* In-Ga-Zn oxide (amorphous, 10:1:1 metal atomic ratio), In atom (bonded to 6 O; 3.66 Å from the defect) (the lower in coupling of 2 such) at an O vacancy holding two H (charge 0; as two H on metals; the missing O was bonded to 4 In; nearest metals In at 2.1 Å, In at 2.2 Å, In at 2.3 Å, In at 2.3 Å and In at 3.4 Å): r2SCAN (remark: such values missed their lab check, which had only other elements; a learned potential made the glass) quadrupole coupling C_Q of ¹¹⁵In -194 MHz, field-gradient asymmetry η 0.65
* In-Ga-Zn oxide (amorphous, 1:3:2 metal atomic ratio), Ga atom (neighbours O at 1.83, 1.86, 1.88 and 1.93 Å; nearest metal Zn at 2.79 Å; 3.61 Å from the defect) at interstitial H (charge 0; as H on metal; nearest metals Zn at 1.7 Å, Ga at 2.8 Å, Ga at 2.8 Å, Zn at 3.0 Å and Zn at 3.1 Å): r2SCAN (remark: a learned potential made the glass; the structure isn't a minimum in HSE06; this method's Ga and In couplings were 30 to 70% too small in two measured radicals; the isotropic part lacks core polarization; this form is never the stable one in HSE06) isotropic ⁶⁹Ga hyperfine coupling -30.7 MHz, principal ⁶⁹Ga hyperfine value (smallest in size) -28.9 MHz, principal ⁶⁹Ga hyperfine value (middle in size) -31.2 MHz, principal ⁶⁹Ga hyperfine value (largest in size) -32.2 MHz
* conversion of adsorbed CH3C(C)C(CH)CH2 and adsorbed oxygen into adsorbed CH3C(C)C(C)CH2 and adsorbed OH on Ru(10-15): harmonic transition-state theory on rev-vdW-DF2 (remark: this method missed its lab check on barriers) log10 of the forward rate constant in s⁻¹ (200 °C, per site at unit coverages) -1.7, log10 of the forward rate constant in s⁻¹ (300 °C, per site at unit coverages) 0.8, log10 of the forward rate constant in s⁻¹ (400 °C, per site at unit coverages) 2.6, log10 of the backward rate constant in s⁻¹ (300 °C, per site at unit coverages) -2.6
* clean C54 TiSi2(001) surface, C atom (bonded to H, C and N) of intact adsorbed pyridine, surface coverage 0.64 nm⁻²: r2SCAN ΔSCF on r2SCAN+rVV10 geometries (remark: not checked against measurements; the thin slab distorts; the surface is metastable, as it has a lower form) core-level C 1s binding-energy shift (relative to C bonded to H, N and C in gaseous pyridine, after adding the adsorbate-free surface's work function) -2.75 eV, initial-state part of the C 1s shift (relative to C bonded to H, N and C in gaseous pyridine, after adding the adsorbate-free surface's work function) 0.63 eV, final-state (screening) part of the C 1s shift (relative to C bonded to H, N and C in gaseous pyridine, after adding the adsorbate-free surface's work function) -3.38 eV
* SiO2(101) surface in the α-cristobalite phase with a silanol number of 4.9 OH/nm² (single silanols), etch step (*O)3Ge(OH) + HF(g) + H2O(g) → (*O)3GeF + H2O(g) + H2O(g) (HF replacing OH, with H2O as the proton's relay; Ge in place of the reacting Si atom), cell area 1.63 nm²: HSE06-D3(BJ)//r2SCAN+rVV10 with a ωB97M-V cluster correction (remark: r2SCAN+rVV10 missed its lab check on barriers; a lower path may exist) activation barrier (from the adsorbed state) 0.81 eV, transition-state energy (relative to the separated reactants) -0.40 eV, reverse barrier (from the adsorbed products) 0.73 eV, overall barrier (largest rise from any state to a later one, desorption included) 1.11 eV
* gas-phase dissociative electron attachment e⁻ + MoO2(OMe)2 → MoO2(OMe) + OCH3⁻: B2GP-PLYP-D3(BJ)//ωB97X-D3(BJ) (remark: not checked against measurements) thermochemical threshold energy at 0 K 2.79 eV
* rutile (110) TiO2/HfO2 SL, period of 1 + 3 cation planes, relaxed to zero stress, space group Pm, axes a ≤ b referred to the ideal rutile cell: PBEsol (remark: the same calculation in r2SCAN+rVV10 missed its lab check; the cell is polar, so this may be a frozen ferroelectric's response; undoped rutile TiO2 comes out much too soft) soft-mode frequency along a 193 cm-1, soft-mode frequency along b 193 cm-1, soft-mode frequency along c 246 cm-1, soft-mode share of the ionic permittivity along a 0.25, soft-mode share of the ionic permittivity along b 0.25, soft-mode share of the ionic permittivity along c 0.18
* InGaZnO4 in the amorphous phase, Zn atom (bonded to 4 O at 1.92 to 2.10 Å), quenched structure 8, no defects: HSE06 on r2SCAN geometries (remark: such values missed their lab check; a learned potential made the glass) quadrupole coupling C_Q of ⁶⁷Zn 28.7 MHz
* dissociation of Al(CH3CH(CH2)CH3)Br2* into AlBr2* and CH3CH(CH2)CH3* on Al-terminated γ-TiAl(110): r2SCAN+rVV10//rev-vdW-DF2 (remark: the same calculation in rev-vdW-DF2 missed its lab check; the saddle has no imaginary mode on a rigid slab; the slab's lower magnetic state isn't used) activation barrier from the adsorbed reactant 0.32 eV, energy of the transition state relative to the gas-phase reactant -1.74 eV
* gaseous CCl2BrI⁻, doublet, anion of: bromodichloroiodomethane: ωB97X-D3(BJ) C-Cl distance (center to ligand) 1.755 Å, C-Br distance 1.930 Å, C-I distance 2.774 Å, Br-C-Cl angle 110 degrees, Br-C-I angle 109 degrees, Cl-C-Cl angle 110 degrees
* silicon (100) surface, 2×1 dimer reconstruction, with one hydrogen atom on each dimer atom, full inhibitor layer of acetylacetone (enol) (bound by Hacac + H* → C5H7O2* + H2), grafting density 3.4 molecules/nm², 1.18 nm² simulation cell: optB88-vdW//r2SCAN+rVV10 (remark: r2SCAN+rVV10 missed its lab check on layers' densities and losses; this layer may not form) mean reaction energy per molecule -0.55 eV, reaction energy of putting back the most weakly held molecule -0.46 eV
* hydroxylated α-Al2O3(0001), with 15.3 bridging OH per nm², O atom (in AlClHO; bonded to H and Al; accepting an H bond from O) of the adsorbed product of the step O-AlCl2* + H2O → O-AlCl(OH)* + HCl (earlier: AlCl3 monomer binds at O-H and loses Cl as HCl), coverage 0.73 per nm²: PBEsol ΔSCF on r2SCAN+rVV10 geometries (remark: its lab check passed, but had no case like this; the product may have lower forms) core-level O 1s binding energy (from the vacuum level of the adsorbate-free surface, calibrated to one measured line) 535.32 eV, core-level O 1s binding-energy shift (relative to the substrate's own line) 0.98 eV
* Sr substituting for Hf at the 180° domain wall on (010) in ferroelectric orthorhombic (Pca2_1) Hf0.5Zr0.5O2, same tetragonal pattern in both domains, no polar-layer offset, cation species alternating by plane along [001], defect charge -2, site (0, 0, 0) of the nonpolar parent cell, wall area per defect 53 Å², wall moving by the shift-inside path (O stays within its cation tetrahedron): LDA on r2SCAN+rVV10 geometries (remark: not checked against measurements) barrier for the same area of wall without the defect 0.080 eV
* OBO adsorbed on the Mo (110) facet: rev-vdW-DF2 shortest bond from adsorbate O to surface Mo 2.19 Å, shortest bond from adsorbate B to surface Mo 2.22 Å, longest O-B bond length within the adsorbate 1.36 Å
* gas-phase reaction Ru(Me-amd)2 + H2O → Ru(OH)(Me-amd) + HMe-amd, Me-amd: N,N'-dimethylacetamidinato: r2SCAN-D4//PBE0-D3(BJ) (remark: not checked against measurements) reaction enthalpy at 298 K 118.9 kJ/mol
* hexagonal In3Rh2Ti3 (No. 189), cell and coordinates from the r²SCAN meta-GGA: PBEsol product ρλ of resistivity and mean free path (constant mean free path, along a) 37.2 ×10⁻¹⁶ Ω m², product ρλ of resistivity and mean free path (constant mean free path, along c) 15.7 ×10⁻¹⁶ Ω m², product ρλ of resistivity and mean free path (constant mean free path, from the conductivity's mean over directions) 25.6 ×10⁻¹⁶ Ω m²
* TiO2:Mg,W (rutile, 1 Mg_Ti + 1 W_Ti in 8 f.u.), minimum-energy configuration among those examined, no residual stress, sp. gr. P1, rutile parent-cell axes (a ≤ b): PBEsol (remark: not checked against measurements; the cell is polar, so this may be a frozen ferroelectric's response; undoped rutile TiO2 comes out much too soft; includes local shifts around the defects) ionic polarization from formal charges 12.5 μC/cm²
* β-Si3N4(0001) with 6.0 NH2 and 6.0 NH per nm², band of the rock of NH2 bonded to Si (the higher in wavenumber of 2 such; 4 modes per cell) at the reacting site after the step N-H* + MoCl5 → N-MoCl4* + HCl, 1.5 nm² cell: PBEsol (remark: such values missed their lab check in r2SCAN+rVV10; the product may have lower forms) harmonic wavenumber (intensity-weighted mean) 876 cm-1
* isolated neutral Y–Xe atom pair, lowest-energy state found, with respect to the isolated atoms: scalar-relativistic ωB97M-V (remark: not checked against measurements) interaction energy (1.4 Å apart) 69.00 eV, interaction energy (1.5 Å apart) 49.82 eV, interaction energy (1.6 Å apart) 35.57 eV, interaction energy (1.8 Å apart) 18.37 eV, interaction energy (2 Å apart) 9.571 eV, interaction energy (2.2 Å apart) 4.922 eV
* amorphous Si46N32C26H28 (SiCN:H, [H] = 21 at.%), one N2 molecule, most stable location in one simulation box, center-to-nearest-atom distance in undisturbed glass: 1.79 Å, shortest contact: N···H 2.41 Å: r2SCAN on r2SCAN+rVV10 geometries (remark: not checked against measurements; the glass is a bond-switching model; bonds of the glass change; for the intact gas, which may also react with the glass; counted from a lower form of the glass) solution energy (from the free gas, negative if bound) 0.03 eV
* Re(0001) with 1.0×10¹⁴ cm⁻² Cl adsorbed on the terrace, etch step *ReCl4 + *Cl → ReCl5(g) (the Re is an adatom, and takes Cl from the terrace), 1.05 nm² supercell: r2SCAN+rVV10 (remark: not checked against measurements; a structure isn't fully relaxed) reaction energy (to the adsorbed product in its lowest form found) 0.73 eV
* Ru interstitial in a-Ga2O3, mean of per-cell minimum-energy sites: HSE06 on r2SCAN geometries (remark: not checked against measurements; a learned potential made the glass; an electronic state is unsure) transition level above valence band (+3/+1) 2.79 eV
* monoclinic gallia, gallium-site mercury, minimum-energy configuration at every charge state: r2SCAN (remark: not checked against measurements) transition level above valence band (+1/0) 0.52 eV, pressure coefficient of the transition level's height above the valence band (+1/0) 11 meV/GPa, pressure coefficient of the transition level's depth below the conduction band (+1/0) 34 meV/GPa
* anatase TiO2 with 1 Y for Ti and 1 V for Ti in 8 formula units, lowest arrangement found, stress-free, space group Cmm2, the ideal anatase cell's axes a ≤ b, single domain at 0 K and fixed strain: LDA (remark: the same calculation in r2SCAN+rVV10 missed its lab check; functionals give different space groups; the cell is polar, so this may be a frozen ferroelectric's response) permittivity between fields of ±1 MV/cm (along a) 75.1, polarization induced by 1 MV/cm (along a) 6.56 μC/cm², energy density stored at 1 MV/cm (along a) 2.88 J/cm³